Simulation summary

With r²SCAN+rVV10, we obtain for trigonal TiSnS4 [P-3m1] (under biaxial strain of +2.25% in the (0001) plane) a theoretical minimum direct energy gap of 0.649 eV.